## amorphous InGaZnO4 generated with a cooling rate of 270 K/ps, O atom (of a hydroxyl; neighbours Zn at 2.04 Å (which has 5 O), In at 2.22 Å (6 O); H at 0.972 Å; 0.97 Å from the defect) at interstitial H (charge +1; as a hydroxyl; nearest metals Zn at 2.5 Å, Ga at 2.6 Å, In at 2.6 Å, Zn at 2.9 Å and In at 3.1 Å)
r2SCAN ΔSCF results
remark: a learned potential made the glass; without the cell's charged background, about 0.2 eV higher per unit of positive charge
O 1s chemical shift in binding energy, referenced to the average of all O sites in the defect-free film: 0.85 eV